- Ge4Sn (C2/m): DFT (r2SCAN) (remark: without LO-TO splitting) highest zone-center phonon 281 cm-1
- Mg4ZnSe5 (R3m), at 6 GPa: DFT (PBEsol) (remark: without LO-TO splitting) highest zone-center phonon 368 cm-1